Calculations on V_{Sr}^0 in SrCa3Zn2 in P4mm, no. 99 (24-atom supercell) with PBEsol+D3(BJ) yield a density of states within about 0.4 eV of the Fermi level of 0.908 states/eV per atom.
Calculations on RuB2 in Pmmn with DFT (PBEsol) yield a density of states within about 0.4 eV of the Fermi level of 0.257 states/eV per atom.
Calculations on Rh2Ga2Ge in P-3m1, no. 164 with HISS yield a density of states within about 0.4 eV of the Fermi level of 0.342 states/eV per atom.
Calculations on Ca2AuCuP2 in P-6m2, no. 187 with DFT (LDA) (remark: doubtful: the average over energy may be far from the value at the Fermi level itself, and can even change the other way) yield a density of states within about 0.4 eV of the Fermi level of 0.239 states/eV per atom.